Computed values

LiAs (lithium monoarsenide) [P2_1/c], H_i (q = 0) center, 32-atom cell, Li-rich | GGA-PBEsol | formation energy E_f: 0.99 eV
HfPtSe2Te2 [P-3m1], Se_Te (q = 0) center, 24-atom cell, from the pure elements | HSE (remark: doubtful: it includes the strain energy of another functional's geometry) | formation energy E_f: -0.90 eV